First-principles data

HSE06 ΔSCF on r2SCAN geometries run on diamond cubic Si, interstitial F atom adjacent to substitutional C (F_i–C_Si), charge -1, atom: F with 2 Si at 1.89 to 2.01 Å, part of the defect (remark: such values missed their lab check, which had only other elements; one k-point can split like atoms by about 0.3 eV) finished: F 1s BE shift referenced to the F_i defect with charge +1 = -3.82 eV
transition-state theory on HSE06-D3(BJ)//r2SCAN+rVV10 run on amorphous Al2O3 with 7.2 OH/nm², reaction Mo(MeCp)(CO)2(NO) → Mo(MeCp)(CO)(NO)* + CO (Mo(MeCp)(CO)2(NO) = dicarbonyl(methylcyclopentadienyl)(nitrosyl)molybdenum) at a full inhibitor layer of aniline (bound by aniline + OH* → C6H6N* + H2O; 4.5 per nm²), 1.11 nm² cell, gas at 10 Pa (remark: not checked against measurements; a structure isn't fully relaxed; a surface atom is drawn up, over an unknown barrier; from a constrained structure, not a true saddle; one patch of a glass that a learned potential made; the slab has a lower form; with estimated vibrations) finished: common logarithm of the forward reaction rate coefficient (per second, from the adsorbed state) at 250 °C = -51.5
ωB97M-V//ωB97X-D3(BJ) run on gaseous NS⁻, anion of: nitrogen monosulfide finished: spin multiplicity of the lowest electronic state = 3
LAK on r2SCAN geometries run on am-InGaZnO4, In atom (bonded to 6 O; 2.93 Å from the defect) at an O vacancy holding one H (charge -1; as H on metal; the missing O was bonded to 1 In and 2 Ga; nearest metals Ga at 1.5 Å, Zn at 1.6 Å, Zn at 2.3 Å, Ga at 2.5 Å and Ga at 3.0 Å) (remark: such values missed their lab check, which had only other elements; a learned potential made the glass; metals trap two of the electrons, and in HSE06 such forms are almost never as stable as charge +1; the sign means little, as η is near 1) finished: C_Q(¹¹⁵In) = 148 MHz
ωB97M-V//r2SCAN+rVV10 run on HNMe2 adsorbed on hydroxylated wurtzite ZnO(0001), with 5.6 bridging OH per nm², coverage 0.92 per nm², intact (remark: not checked against measurements; the slab has an unscreened polarization field; a bond of the surface opens) finished: adsorption energy, negative when adsorption is favourable = -1.08 eV
transition-state theory on HSE06-D3(BJ)//r2SCAN+rVV10 run on a-Si3N4 with an areal density of 4.3 per nm² for NH2 and 4.3 per nm² for NH, reaction [C7H5O2]* + Ru(EtCp)2 → EtCp* + [C7H5O2]Ru(EtCp) (Ru(EtCp)2 = bis(ethylcyclopentadienyl)ruthenium) at a full inhibitor layer of benzoic acid (bound by PhCOOH + NH2* → C7H5O2* + NH3; 4.3 per nm²), less one molecule per cell,, 1.16 nm² cell, gas at 10 Pa (remark: not checked against measurements; from a constrained structure, not a true saddle; its edge-sharing tetrahedra may be unusually reactive; one patch of a glass that a learned potential made; the slab has a lower form; with estimated vibrations) finished: common logarithm of the forward reaction rate coefficient (per second, from the adsorbed state) at 250 °C = -56.5
harmonic transition-state theory on RPBE//rev-vdW-DF2 run on conversion of adsorbed C5H4Et and one O adatom into the adsorbates cyclo[C(CHCH3)CHCHCHCH] and OH on Mo(110) finished: 200 °C forward rate constant per site at unit coverages, log10(k/s⁻¹) = -0.8, 300 °C forward rate constant per site at unit coverages, log10(k/s⁻¹) = 1.5, 400 °C forward rate constant per site at unit coverages, log10(k/s⁻¹) = 3.2, log10 k_b (s⁻¹ per site, unit coverages) at 300 °C = 9.0
RPBE-D3//r2SCAN+rVV10 run on atomic N adsorbed on fluorinated β-Ga2O3(010), with 2.9 terminal F and 8.7 bridging F per nm², coverage 0.73 per nm² (remark: not checked against measurements; the surface is metastable, as it has a lower form; a bond of the surface opens) finished: adsorption energy, negative when adsorption is favourable = -1.34 eV, adsorption energy using one-half the total energy of free N2 as the zero = 3.72 eV
r2SCAN ΔSCF on r2SCAN+rVV10 geometries run on α-cristobalite SiO2(101) with 4.9 Q³ silanols/nm², surface O atom (bonded to H and Si, and to Ga of the adsorbate; donating an H bond to O; 0.1 Å below the adsorbate-free surface's top heavy atom) beside the adsorbed product of the step O-H* + GaEt3 → O-GaEt2* + C2H6, coverage 0.61 per nm² (remark: its lab check passed, but had no case like this; the product may have lower forms) finished: O 1s binding energy (referenced to the vacuum level of the adsorbate-free surface, calibrated to one measured line) = 539.07 eV, O 1s CLS relative to the substrate component = 1.09 eV, initial-state contribution to the O 1s core-level shift relative to the substrate peak = 0.99 eV, O 1s core-level shift from the substrate line (final-state part only) = 0.10 eV
r2SCAN+rVV10//rev-vdW-DF2 run on I/TiN(100) adlayer system with atomic I on the mixed N/Ti termination, 1.07 nm² cell (remark: not checked against measurements) finished: integral formation energy per adsorbate at 6.5 nm⁻², referred to gaseous I2 = -1.62 eV, integral formation energy per adsorbate at 7.5 nm⁻², referred to gaseous I2 = -1.48 eV, integral formation energy per adsorbate at 8.4 nm⁻², referred to gaseous I2 = -1.32 eV
r2SCAN+rVV10 on rescaled rev-vdW-DF2 geometries run on single substitutional Pt impurity in the surface plane of Ru(10-10) (remark: the same calculation in rev-vdW-DF2 missed its lab check on pure metals) finished: substitution energy E_sub (Pt on the Ru site, elemental solid reference states) = -0.81 eV, solute segregation energy (zero at the corresponding site 4.6 Å deep, negative where this site is more stable) = -0.73 eV
r2SCAN+rVV10 run on polar orthorhombic (Pca21) Hf0.5Zr0.5O2 with Ce on 12.5% of the cation sites, (111) film at +2% biaxial strain, one quasi-random Hf14Zr14Ce4O64 cell (remark: not checked against measurements) finished: mean static k value at fixed strain = 28.2, clamped out-of-plane dielectric constant of the film (static) = 26.6, direction-averaged optical permittivity = 5.16, long-axis (a) static dielectric constant, strain-clamped = 23.3, b-axis static k value at fixed strain = 29.9, low-frequency dielectric constant along [001], the polar axis, at constant strain = 31.3